Computed values

Within r²SCAN, Ge₂ZrSiO₆ (P4/mmm, No. 123) is found to have an E_f of -1.96 eV/atom.

Within PET-OMat-S (machine-learned potential), AlB2-type TaB₂ (P6/mmm, No. 191) (+0.75% biaxial strain parallel to (0001)) is found to have a lowest optical-branch frequency at the BZ center (negative for an imaginary mode) of 392.8 cm⁻¹.